- SrBiSe$_2$F in P4/nmm, No. 129: r2SCAN+rVV10 E$_{form}$ -2.0 eV per atom
- Mn$_3$Fe$_2$O$_2$F$_8$ in P4$_2$/mnm, No. 136: r2SCAN+U E$_{form}$ -2.6 eV per atom
- RbFeF4 in P4/mmm: r²SCAN E$_{form}$ -2.8 eV per atom
- RhAsTe in Pmn2$_1$, No. 31: r²SCAN E$_{form}$ -0.5 eV per atom
- sodium thallium copper chloride (NaTl$_2$CuCl$_5$) in C2/c, No. 15: r²SCAN E$_{form}$ -1.2 eV per atom
- lithium neodymium sulfide (LiNdS$_2$) in C2/m, No. 12: r²SCAN E$_{form}$ -2.0 eV per atom
- scandium antimonide (Sc$_2$Sb) in P4/nmm, No. 129: GGA-PBE E$_{form}$ -0.8 eV per atom
- wurtzite ZnO in P6$_3$mc, No. 186: r²SCAN E$_{form}$ -1.6 eV per atom [observed: formation enthalpy -350.46 kJ/mol (single crystal, 298.15 K, calorimetry)]
- B1 CsF: B3LYP E$_{form}$ -2.8 eV per atom [observed: formation enthalpy -553.5 kJ/mol, or -2.868 eV/atom (cubic, 298 K)]
- NiMn2SbO6 in P1: r2SCAN+U E$_{form}$ -1.7 eV per atom
- chalcostibite CuSbS2 in Pnma: r2SCAN+rVV10 E$_{form}$ -0.3 eV per atom [observed: formation enthalpy -119 kJ/mol, or -0.308 eV/atom (298 K, EMF)]
- lithium aluminum sulfide (LiAlS$_2$) in I$\bar{4}$2d, No. 122: r2SCAN+rVV10 E$_{form}$ -1.5 eV per atom
- pyrite-type NiF$_2$: r2SCAN+U E$_{form}$ -2.3 eV per atom [observed: NiF2 (tetragonal, P42/mnm): formation enthalpy -657 kJ/mol (298 K)]
- rubidium copper tantalum selenide (Rb$_2$CuTaSe$_4$) in C2, No. 5: r2SCAN+rVV10 E$_{form}$ -1.1 eV per atom
- manganese technetium oxide (MnTcO$_3$) in P$\bar{1}$, No. 2: r2SCAN+U+rVV10 E$_{form}$ -1.8 eV per atom
- LuBi$_2$O$_4$I in P4/mmm, No. 123: HSE E$_{form}$ -1.9 eV per atom